{"compound": "GaSiO3", "space_group": "P-31m", "method": "r²SCAN", "electron effective mass [electron masses]": 0.40}
{"compound": "ordered Sr0.5Ca1.5Ge", "space_group": "#26", "method": "PBEsol", "electron effective mass [electron masses]": 0.19}
{"compound": "Ga2Al3As5", "space_group": "Cm", "method": "r²SCAN+D3(BJ)", "remark": "doubtful", "electron effective mass [electron masses]": 0.34}
{"compound": "Ba5SrS6", "space_group": "#12", "method": "r²SCAN+D3(BJ)-ATM", "remark": "doubtful", "electron effective mass [electron masses]": 0.44}
{"compound": "Cs3K2AgSb2", "space_group": "#166", "method": "optPBE-vdW", "electron effective mass [electron masses]": 0.18}
{"compound": "BaTlAs", "space_group": "#156", "method": "optB88-vdW", "electron effective mass [electron masses]": 0.31}
{"compound": "K2Mg2AsSb", "space_group": "#99", "method": "HLE17", "electron effective mass [electron masses]": 0.23}
{"compound": "K5AuCl4", "space_group": "#12", "method": "LDA", "electron effective mass [electron masses]": 0.57}
{"compound": "ZrSn3S7Se", "space_group": "#6", "system": "2D slab, number of layers: 2", "method": "GLLB-SC", "electron effective mass [electron masses]": 0.37}
{"compound": "FrPbCO3F", "space_group": "P-6m2", "method": "r²SCAN", "electron effective mass [electron masses]": 0.54}
{"compound": "MgAl2SnAs4", "space_group": "#121", "method": "PBEsol", "electron effective mass [electron masses]": 0.09}
{"compound": "BiInS3", "space_group": "#62", "method": "r²SCAN", "electron effective mass [electron masses]": 0.41}
{"compound": "K2SeSO8", "space_group": "P1", "method": "PBEsol", "electron effective mass [electron masses]": 2.47}
{"compound": "InGaAl8As8Sb2", "space_group": "#6", "method": "HSE06", "electron effective mass [electron masses]": 0.12}
{"compound": "Ga3Al2PAs4", "space_group": "#8", "method": "PBEsol", "electron effective mass [electron masses]": 0.08}
{"compound": "CsMgTlTe2", "space_group": "C2/m", "method": "r²SCAN", "electron effective mass [electron masses]": 0.60}